{"compound": "amorphous InGaZnO4 cooled from the melt at 270 K/ps", "system": "O atom (bonded to 1 In, 1 Ga and 2 Zn; to 1 In, 1 Ga and 1 Zn without the defect; 3.53 Å from the defect) at interstitial H (charge -1; as a hydroxyl; nearest metals Zn at 2.5 Å, Ga at 2.8 Å, In at 2.9 Å, Zn at 3.0 Å and Ga at 3.1 Å)", "method": "LAK on r2SCAN geometries", "remark": "such values missed their lab check; a learned potential made the glass; metals trap two of the electrons, and in HSE06 such forms are almost never as stable as charge +1; includes a lasting rearrangement of the glass", "¹⁷O C_Q [MHz]": 3.19}
{"compound": "amorphous oxide with a metal composition of In:Ga:Zn = 1:3:2", "system": "O atom (bonded to 1 In, 1 Ga and 1 Zn; 3.69 Å from the defect) at an O vacancy (charge +2; the missing O was bonded to 1 In, 1 Ga and 1 Zn; nearest metals In at 2.4 Å, Zn at 2.4 Å, Ga at 3.2 Å, Ga at 3.3 Å and In at 3.4 Å)", "method": "LAK on r2SCAN geometries", "remark": "such values missed their lab check; a learned potential made the glass; includes a lasting rearrangement of the glass", "¹⁷O C_Q [MHz]": 5.07}
{"compound": "glassy In2O3", "system": "O atom (bonded to 3 In; 3.27 Å from the defect) at an O vacancy (charge 0; the missing O was bonded to 3 In; nearest metals In at 1.5 Å, In at 1.8 Å, In at 3.0 Å, In at 3.6 Å and In at 3.7 Å)", "method": "LAK on r2SCAN geometries", "remark": "such values missed their lab check; a learned potential made the glass", "¹⁷O C_Q [MHz]": 4.45}
{"compound": "amorphous oxide with a metal composition of In:Ga:Zn = 4:2:3", "system": "O atom (bonded to 2 In and 1 Ga; to 2 In, 1 Ga and 1 Zn without the defect; 3.98 Å from the defect) at interstitial H (charge +1; as a hydroxyl; nearest metals Zn at 2.5 Å, In at 2.6 Å, In at 2.9 Å, In at 3.1 Å and Ga at 3.2 Å)", "method": "LAK on r2SCAN geometries", "remark": "such values missed their lab check; a learned potential made the glass", "¹⁷O C_Q [MHz]": 4.61}
{"compound": "amorphous oxide with a metal composition of In:Ga:Zn = 3:1:2", "system": "O atom (bonded to 2 In and 1 Zn; 2.95 Å from the defect) at interstitial H (charge -1; as H on metal; nearest metals Zn at 1.8 Å, In at 1.9 Å, Zn at 2.5 Å, In at 2.7 Å and Ga at 3.3 Å)", "method": "r²SCAN", "remark": "such values missed their lab check; a learned potential made the glass; usually not the lowest form at this charge; includes a lasting rearrangement of the glass", "¹⁷O C_Q [MHz]": 5.63, "EFG asymmetry parameter η": 0.24}
{"compound": "non-crystalline In-Zn oxide of metal composition In:Zn = 1:1", "system": "O atom (bonded to 4 In at 2.09 to 2.26 Å), pristine structure from quench run 4", "method": "LAK on r2SCAN geometries", "remark": "such values missed their lab check; a learned potential made the glass", "¹⁷O C_Q [MHz]": -3.05}
{"compound": "amorphous Ga2O3", "system": "O atom (bonded to 3 Ga at 1.81 to 2.23 Å), defect-free, quenched sample 3", "method": "LAK on r2SCAN geometries", "remark": "such values missed their lab check; a learned potential made the glass", "¹⁷O C_Q [MHz]": 3.90}
{"compound": "amorphous In-Ga-Zn oxide (In:Ga:Zn = 10:1:1)", "system": "O atom (bonded to 4 In; 3.41 Å from the defect) at an O vacancy (charge 0; the missing O was bonded to 4 In; nearest metals In at 1.9 Å, In at 2.1 Å, In at 2.3 Å, In at 2.3 Å and In at 3.4 Å)", "method": "HSE06 on r2SCAN geometries", "remark": "such values missed their lab check; a learned potential made the glass", "¹⁷O C_Q [MHz]": 2.57}
{"compound": "amorphous In-Ga-Zn oxide (In:Ga:Zn = 3:1:1)", "system": "O atom (bonded to 2 In, 1 Ga and 1 Zn; 3.20 Å from the defect) at an O vacancy (charge +2; the missing O was bonded to 2 In and 2 Zn; nearest metals Zn at 2.2 Å, Zn at 2.7 Å, In at 2.9 Å, Ga at 3.1 Å and Ga at 3.1 Å)", "method": "HSE06 on r2SCAN geometries", "remark": "such values missed their lab check; a learned potential made the glass", "¹⁷O C_Q [MHz]": 3.11}
{"compound": "amorphous oxide with a metal composition of In:Ga:Zn = 1:3:6", "system": "O atom (bonded to 1 Ga and 3 Zn; 2.52 Å from the defect) at an O vacancy holding one H (charge -1; as H on metal; the missing O was bonded to 1 Ga and 3 Zn; nearest metals Zn at 1.4 Å, Zn at 1.4 Å, Zn at 1.6 Å, Zn at 3.4 Å and Zn at 3.4 Å)", "method": "LAK on r2SCAN geometries", "remark": "such values missed their lab check; a learned potential made the glass; metals trap two of the electrons, and in HSE06 such forms are almost never as stable as charge +1; the sign means little, as η is near 1", "¹⁷O C_Q [MHz]": 3.15}
{"compound": "non-crystalline In-Ga oxide of metal composition In:Ga = 1:1", "system": "O atom (bonded to 3 Ga at 1.88 to 1.98 Å), pristine structure from quench run 2", "method": "HSE06 on r2SCAN geometries", "remark": "such values missed their lab check; a learned potential made the glass", "¹⁷O C_Q [MHz]": 5.64}
{"compound": "non-crystalline In-Zn oxide of metal composition In:Zn = 1:3", "system": "O atom (bonded to 1 In and 3 Zn; 3.83 Å from the defect) at interstitial H (charge -1; as a hydroxyl; nearest metals Zn at 2.2 Å, Zn at 2.4 Å, Zn at 2.4 Å, Zn at 2.4 Å and Zn at 2.4 Å)", "method": "r²SCAN", "remark": "such values missed their lab check; a learned potential made the glass; it may ionize in a larger cell; metals trap two of the electrons, and in HSE06 such forms are almost never as stable as charge +1", "¹⁷O C_Q [MHz]": -1.66, "EFG asymmetry parameter η": 0.73}